DFT results

We ran r2SCAN+rVV10 on In$_7$Se$_2$S$_7$ [P3m1] and found that its enthalpy of formation is -0.70 eV per atom.
We ran r2SCAN+rVV10 on HgGa$_2$S$_2$ [P-6m2] and found that its enthalpy of formation is -0.58 eV per atom.